Computed values

Compound	Space group	System	Functional	Result
trigonal Ga2Sc4N3P3	P3m1, No. 156	-	GAM	volume 18 Å³/atom
rhombohedral Cd7ZnSeTe7	R3m, No. 160	(0001) biaxial strain, ε = +1%	DFT-r2SCAN	energy relative to the unstrained cell 1.322 meV/atom; mean in-plane stress, positive in tension 0.735 GPa